Computed values

Q: What does r²SCAN+rVV10 give for K2PmErTe4 in #10?
A: The electron mass (along b) is 0.41 m_e, the electron mass (at 2° from a) is 0.47 m_e and the electron mass (at 2° from the normal to the ab plane) is 0.79 m_e.

Q: What does r²SCAN+rVV10 give for CaCe2Te4 in #122?
A: The field gradient Vzz (Ca) is 1.65 ×10²¹ V/m², the field gradient's asymmetry (Ca) is 0.00, the quadrupole coupling size (Ca) is 1.63 MHz, the highest NQR line (Ca) is 0.349 MHz, the field gradient Vzz (Te) is -4.12 ×10²¹ V/m² and the field gradient's asymmetry (Te) is 0.47.

Q: What does r²SCAN+rVV10 give for CoTaTe4 in #31?
A: The states at Fermi level with spin-orbit coupling is 0.13 per eV per atom.

Q: What does r²SCAN + SOC give for Ba2SrUO6 in R-3?
A: The valence spin splitting is 0.00 meV, the valence spin splitting coefficient α is 0.00 eV Å, the conduction spin splitting is 0.00 meV and the conduction spin splitting coefficient α is 0.00 eV Å.

Task: estimate the r²SCAN result for La3Ru2Sn3 in #12.
Answer: volume 26 Å³ per atom

Q: What does r²SCAN give for Ca4Ga3Sn in Pmm2?
A: The electrons per atom (filled shells, Ga 4s) is 1.4, the band centre from the Fermi level (filled shells, Ga 4s) is -5.95 eV, the electrons per atom (filled shells, Ga 4p) is 2.9, the band centre from the Fermi level (filled shells, Ga 4p) is -1.66 eV, the electrons per atom (filled shells, Sn 5s) is 1.5 and the band centre from the Fermi level (filled shells, Sn 5s) is -7.24 eV.

Q: What does r²SCAN give for ScSeS in #4?
A: The mean Bader charge (Sc) is 1.84 e, the mean Bader charge (Se) is -0.63 e and the mean Bader charge (S) is -1.21 e.

Q: What does r²SCAN give for Cu3InCr8S16 in R3m?
A: The mean Bader basin volume (Cu) is 13.8 Å³, the mean Bader basin volume (In) is 17.9 Å³, the mean Bader basin volume (Cr) is 9.6 Å³ and the mean Bader basin volume (S) is 22.5 Å³.

Q: What does r²SCAN give for YCu2O4 in #15?
A: The mean Bader charge (Y) is 2.27 e, the mean Bader charge (Cu) is 1.18 e and the mean Bader charge (O) is -1.16 e.

Task: estimate the r²SCAN result for Fe2Ni5Rh in #55.
Answer: magnetisation 1.37 T and spin polarisation at Fermi level -34 %

Q: What does r²SCAN give for Na2ThPuN4 in #10?
A: The net magnetic moment is 0.0 μB per atom.

Q: What does r²SCAN give for Zr10Si7 in #162?
A: The mean Bader charge (Zr) is 1.25 e and the mean Bader charge (Si) is -1.79 e.

Q: What does r²SCAN give for CaGa2S4 in #70?
A: The elastic constant (C11) is 124 GPa, the elastic constant (C12) is 22.8 GPa, the elastic constant (C13) is 23.6 GPa, the elastic constant (C22) is 93.5 GPa, the elastic constant (C23) is 24.5 GPa and the elastic constant (C33) is 70.4 GPa.

Q: What does r²SCAN give for MgNi2Sn2 in #59?
A: The permittivity at 633 nm (ε1) is -3.2 and the permittivity at 633 nm (ε2) is 17.

Q: What does r²SCAN give for Rh5Ga6 in #71?
A: The permittivity at 633 nm (ε1) is -4.7 and the permittivity at 633 nm (ε2) is 18.

Q: What does r²SCAN give for Ag4SeF3 in #139?
A: The electrons per atom (filled shells, Ag 4d) is 9.8, the band centre from the Fermi level (filled shells, Ag 4d) is -2.64 eV, the electrons per atom (filled shells, Se 4p) is 4.7, the band centre from the Fermi level (filled shells, Se 4p) is -3.08 eV, the electrons per atom (filled shells, F 2p) is 5.7 and the band centre from the Fermi level (filled shells, F 2p) is -4.16 eV.

Q: What does r²SCAN give for SrNiRhAs2 in #119?
A: The mean Bader charge (Sr) is 1.44 e, the mean Bader charge (Ni) is 0.06 e, the mean Bader charge (Rh) is -0.39 e and the mean Bader charge (As) is -0.55 e.

Task: estimate the r²SCAN result for HfNb3C2As2 in #156.
Answer: states at the Fermi level per eV per atom of its element (Hf 5d) 0.26, states at the Fermi level per eV per atom of its element (Nb 4d) 0.42, states at the Fermi level per eV per atom of its element (C 2p) 0.064, states at the Fermi level per eV per atom of its element (As 4s) 0.011 and states at the Fermi level per eV per atom of its element (As 4p) 0.11

Task: estimate the r²SCAN result for C15H24Cl2FeN24O8 in #146.
Answer: r2SCAN gap without the coupling 2.71 eV

Q: What does r²SCAN+rVV10 shifted to the HSE06 gap give for Nd3CuSnSe7 in #173?
A: The refractive index at long wavelengths is 2.84, the electronic permittivity is 8.06, the refractive index at 589 nm is 3.16, the birefringence at long wavelengths is 0.060, the birefringence at 589 nm is 0.098 and the onset of direct absorption at 1 per μm is 2.41 eV.

Task: estimate the r²SCAN+rVV10 result for C7H5MnNO5 in #14.
Answer: net magnetic moment 0.0 μB per atom

Q: What does r²SCAN+rVV10 give for BaSn2P2 in R-3m?
A: The interband onset is 0.32 eV, the sunlight absorbed by an opaque piece is 54 %, the daylight through a 10 nm film is 22 %, the width of hyperbolic range is 0.00 eV and the mean interband ε2 from 800 to 2500 nm is 6.8.

Q: What does r²SCAN give for Ca2PdZn2 in #15?
A: The interband ε2 (0.5 eV) is 125, the interband ε2 (0.75 eV) is 62, the interband ε2 (1 eV) is 39, the interband ε2 (1.25 eV) is 26, the interband ε2 (1.5 eV) is 17 and the interband ε2 (2 eV) is 8.6.

Task: estimate the r²SCAN+rVV10 shifted to the HSE06 gap result for C5H4O2S3 in P21/c.
Answer: refractive index at 589 nm (nearly perpendicular to the bc plane) 2.07, refractive index at 589 nm (at 7° from c) 2.23 and refractive index at 589 nm (along b) 2.32

Task: estimate the r²SCAN+U shifted to the HSE06 gap result for MgCoPdO4 in #74.
Answer: refractive index at long wavelengths 2.41, electronic permittivity 5.82, refractive index at 589 nm 2.86, birefringence at long wavelengths 0.202, birefringence at 589 nm 0.416 and onset of direct absorption at 1 per μm 1.93 eV

Q: What does r²SCAN give for La2IrSn4 in #38?
A: The mean Bader charge (La) is 1.47 e, the mean Bader charge (Ir) is -1.50 e and the mean Bader charge (Sn) is -0.36 e.

Task: estimate the r²SCAN result for WRuRhPt in Pmmm.
Answer: states at the Fermi level 0.76 per eV per atom

Q: What does r²SCAN+rVV10 give for C15H9BrCl2O in #4?
A: The electrons per atom (filled shells, C 2p) is 2.7, the band centre from the valence band top (filled shells, C 2p) is -4.85 eV, the electrons per atom (filled shells, H 1s) is 0.7, the band centre from the valence band top (filled shells, H 1s) is -5.83 eV, the electrons per atom (filled shells, O 2p) is 4.6 and the band centre from the valence band top (filled shells, O 2p) is -3.18 eV.

Task: estimate the r²SCAN result for Ti5Mn4Pd in #123.
Answer: largest spin moment within a sphere 2.17 μB

Task: estimate the r²SCAN result for MgCu5 in P-62m.
Answer: width of hyperbolic range 0.00 eV and mean interband ε2 from 800 to 2500 nm 20

Task: estimate the r²SCAN result for LaAuGa6 in #123.
Answer: volume 20 Å³ per atom

Q: What does r²SCAN give for Eu2(CN2)Cl2 in C2/m?
A: The shear modulus is 19.4 GPa, the Young's modulus is 51.2 GPa, the Poisson ratio is 0.32, the density is 4.80 g/cm³, the hydrostatic bulk modulus is 46.4 GPa and the universal anisotropy index is 0.67.